PBEsol gives the (100) facet of palladium nickel fluoride Pd2NiF8 in C2/m, no. 12 (slab thickness = 13.4 Å) (remark: not the ground state) a density of electronic states g(E) within roughly 0.2 eV on either side of the Fermi level of 0.416 states/eV per atom, a spin polarization ratio near the Fermi energy of -14.50 % and a largest on-site spin moment of 1.539 Bohr magnetons. optB86b-vdW predicts that a neutral vacant Ga site (site 4 of 4) in indium gallium arsenide In3Ga4As7 in P1, no. 1 (28 atoms per supercell) has a calculated E_gap (HOMO-LUMO) of 0.000 eV. HSE06 gives the (101) facet of Mo-Ir-Al compound MoIr3Al2 in P4/mmm, no. 123 (slab thickness = 13.8 Å) (remark: doubtful: it includes the strain energy of another functional's geometry) a surface formation energy of 2.85 J m⁻². rVV10 predicts that a 2D sheet of hafnium titanium telluride Hf2TiTe6 in R-3, no. 148 (number of layers: 2) (remark: doubtful) has a vacuum work function of 4.94 eV. PBEsol+DMFT predicts that a Zr dopant on a Ti site in lithium silver titanium sulfide Li2Ag2TiS4 in I-42m, no. 121 (substitution level 1/4) has a largest persistent d-electron local moment in the paramagnet of 0.000 Bohr magnetons and a largest instantaneous d-shell magnetic moment of 1.491 Bohr magnetons. PBEsol predicts that the Cd3ZnS3Te(11-20) surface in P3m1, no. 156 (slab thickness = 6.2 Å) has an E_vac − E_VBM of 5.74 eV. HSE06 predicts that the yttrium gallium nitride YGaN2 in P3_121, no. 152 has a calculated band-gap energy of 4.04 eV. vdW-DF-cx gives a Cr dopant on a Rh site in V-Rh compound VRh3 in Pm-3m, no. 221 (substitution level 1/24) a density of electronic states g(E) within roughly 0.4 eV on either side of the Fermi level of 0.787 states/eV per atom, a spin polarization ratio near the Fermi energy of -1.29 %, a net magnetic moment of the simulation cell (spin only) of 1.479 Bohr magnetons and a largest on-site spin moment of 1.669 Bohr magnetons. PBEsol gives the (010) facet of sodium manganese oxide NaMn3O6 in C2/m, no. 12 (slab thickness = 12.6 Å) a surface formation energy of 1.26 J m⁻². HSEsol predicts that the (10-11) surface of Rb2Sb2Al2O7 in P-3m1 (12.7 Å film) has an E_vac − E_VBM of 5.52 eV. r2SCAN gives the Cr-Ru-Ir compound CrRuIr6 in P4/mmm, no. 123 a cell length a of 5.401 angstrom and a cell parameter along the c axis of 3.823 angstrom. PBEsol gives Ga substituting for Co in D019 MoCo3 in P63/mmc (1 in 18) a substitution energy E_sub of 0.08 eV. HSE06 predicts that L11 PdAg has a density of electronic states g(E) within roughly 0.4 eV on either side of the Fermi level of 0.304 states/eV per atom. LDA gives the (11-20) facet of Ir-Rh-Co compound Ir3RhCo4 in R3m, no. 160 (slab thickness = 6.6 Å) a density of electronic states g(E) within roughly 0.2 eV on either side of the Fermi level of 1.441 states/eV per atom, a spin polarization ratio near the Fermi energy of -26.50 % and a largest on-site spin moment of 1.827 Bohr magnetons. PBEsol gives a neutral vacant Hf site (site 1 of 2) in Hf2GeSiO8 in C2, no. 5 (24 atoms per supercell) (remark: doubtful: it relaxed to a cell whose proportions differ from the given one's by over 8%) a calculated widest gap in the density of states around E_F of 4.495 eV and a calculated E_gap (HOMO-LUMO) of 0.000 eV. r2SCAN gives a neutral vacant Cu site (site 1 of 4) in Rh-Pt-Cu compound RhPt2Cu8 in C2/m, no. 12 (33-atom simulation cell, with respect to the elemental phases) a formation energy of 1.33 eV. PBEsol gives the (110) facet of cesium manganese chloride Cs2MnCl6 in Fm-3m, no. 225 (slab thickness = 7.2 Å) a largest on-site spin moment of 2.762 Bohr magnetons. r2SCAN gives Ca4IrCu in C2/c a cell length a of 9.243 angstrom, a b-axis lattice constant of 13.49 angstrom, a cell parameter along the c axis of 6.408 angstrom, a ρ of 4.127 g/cm3, a nearest-neighbor distance averaged over all atoms of 2.926 angstrom and a conventional unit cell angle β of 123.1 °. r2SCAN gives the tungsten molybdenum germanide WMo2Ge6 in Immm, no. 71 a cell length a of 3.320 angstrom, a b-axis lattice constant of 8.185 angstrom, a cell parameter along the c axis of 9.966 angstrom, a ρ of 9.951 g/cm3, a nearest-neighbor distance averaged over all atoms of 2.664 angstrom and a shortest nearest-neighbor distance of 2.646 angstrom. HSE06 predicts that the (010) facet of scandium hafnium zirconium nitride ScHf2Zr3N6 in C2/m, no. 12 (slab thickness = 14.4 Å) has a vacuum work function of 2.75 eV. PBEsol predicts that CsK5H4F2 in C2/m, no. 12 has a V/N of 21.9 Å³/atom. PBEsol gives the chromium tantalum carbide CrTaC2 in P4/mmm, no. 123 a magnetic moment of 0.49 μ_B/atom. HSE12s predicts that a Ge dopant on an Al site in cadmium aluminum telluride CdAl2Te4 in P-42m, no. 111 (substitution level 1/8) has a calculated E_gap (HOMO-LUMO) of 0.217 eV and a largest on-site spin moment of 0.109 Bohr magnetons. GLLB-SC gives Be4SbAsN6 in Cm, no. 8 a m_h* (harmonic average over directions) of 0.752 m_0.